First-principles data

AsBiIn2 [I-42d] by r2SCAN+rVV10 → rigidity modulus 22 GPa, Young's modulus 57 GPa
Y4PtS2 [Cmcm] by r2SCAN+rVV10 → rigidity modulus 45 GPa, Young's modulus 116 GPa
GeTa2V3 [P6_3/mmc] by DFT (r2SCAN) → rigidity modulus 70 GPa, Young's modulus 189 GPa
Ga7Mo8O32V [Fmm2] by r2SCAN+U → rigidity modulus 102 GPa, Young's modulus 265 GPa
Mn3O6Te [R-3] by r2SCAN+U → rigidity modulus 51 GPa, Young's modulus 136 GPa
RhPd23Sb12Te12 [R3] by DFT (r2SCAN) → rigidity modulus 27 GPa, Young's modulus 76 GPa
Ba2Zn3Ge5 [P-4m2] by DFT (r2SCAN) → rigidity modulus 33 GPa, Young's modulus 82 GPa
Bi7RuS48Sb24 [Cm] by r2SCAN+rVV10 → rigidity modulus 16 GPa, Young's modulus 41 GPa
CoNa3O3 [P-1] by r2SCAN+U → rigidity modulus 29 GPa, Young's modulus 74 GPa
Y3RuGe3 [C2/m] by DFT (r2SCAN) → rigidity modulus 61 GPa, Young's modulus 151 GPa
Ba7Cu4La16MgO40Pt4 [P1] by r2SCAN+U → rigidity modulus 49 GPa, Young's modulus 128 GPa
BTi [Pnma] by r2SCAN+rVV10 → rigidity modulus 205 GPa, Young's modulus 469 GPa [measured: Young's modulus = 371 GPa]
half-Heusler PdSnTi [F-43m] by r2SCAN+rVV10 → rigidity modulus 54 GPa, Young's modulus 144 GPa
F7Sb2 [P2_1/m] by r2SCAN+rVV10 → rigidity modulus 13 GPa, Young's modulus 33 GPa
Ag8CrHg7Sb8Se16 [P1] by r2SCAN+rVV10 → rigidity modulus 7 GPa, Young's modulus 19 GPa
KLaP2S6 [P2_1/c] by r2SCAN+rVV10 → rigidity modulus 14 GPa, Young's modulus 37 GPa
BiOY2 [P4/nmm] by r2SCAN+rVV10 → rigidity modulus 41 GPa, Young's modulus 106 GPa
Ag16O48Ta15Tc [P1] by DFT (r2SCAN) → rigidity modulus 73 GPa, Young's modulus 193 GPa
ErPPt [P-6m2] by DFT (r2SCAN) → rigidity modulus 51 GPa, Young's modulus 138 GPa
CrMg7Mo16O32 [I222] by r2SCAN+U → rigidity modulus 42 GPa, Young's modulus 117 GPa
Y3PdSi2 [Pnma] by DFT (r2SCAN) → rigidity modulus 45 GPa, Young's modulus 114 GPa
zeta-Mn2N by DFT (r2SCAN) → rigidity modulus 86 GPa, Young's modulus 205 GPa
NaNbS2 [P6_3/mmc] by r2SCAN+rVV10 → rigidity modulus 57 GPa, Young's modulus 140 GPa
CoLa2Sn4 [Amm2] by DFT (r2SCAN) → rigidity modulus 36 GPa, Young's modulus 90 GPa
alpha-Cd3P2 by DFT (r2SCAN) → rigidity modulus 24 GPa, Young's modulus 64 GPa [measured: Young's modulus = 81 GPa (polycrystal, ultrasonic wave velocities)]
NScZr3 [Pm-3m] by DFT (r2SCAN) → rigidity modulus 64 GPa, Young's modulus 164 GPa
La2Ni2Si [Immm] by DFT (r2SCAN) → rigidity modulus 21 GPa, Young's modulus 58 GPa
1T-LiS2Ti by DFT (r2SCAN) → rigidity modulus 47 GPa, Young's modulus 112 GPa
Ba3V2O8 [R-3m] by DFT (r2SCAN) → rigidity modulus 35 GPa, Young's modulus 92 GPa
BiMg3Sb [P3m1] by DFT (r2SCAN) → rigidity modulus 18 GPa, Young's modulus 47 GPa
GaMg7O16V8 [P-1] by DFT (r2SCAN) → rigidity modulus 102 GPa, Young's modulus 256 GPa
Ca2MoO6Ta [P2_1/m] by r2SCAN+U → rigidity modulus 87 GPa, Young's modulus 223 GPa